monoclinic Ca2PdSb (P2_1/m) was studied in r2SCAN+rVV10, where its formation enthalpy equals -0.90 eV atom⁻¹.
tetragonal Zr2RuSi2 (P4/mbm) was studied in r²SCAN, where its formation enthalpy equals -0.96 eV atom⁻¹.
tetragonal CuHg2AlS4 (I-4) was studied in r²SCAN, where its formation enthalpy equals -0.59 eV atom⁻¹.
Within r²SCAN, cubic Cs2PbCuF6 (Fm-3m) is found to have a formation enthalpy of -2.52 eV atom⁻¹.